Computed values

We ran hybrid DFT (HSE06) on CsTlCu2Cl4 (I222) (remark: doubtful: it relaxed to a cell whose proportions differ from the given one's by over 8%) and found that its cell volume per atom is 33 Å³/atom. We ran MS1 on Cd4Be3S6Se (R3m) and found that its calculated minimum vertical band gap is 1.927 eV.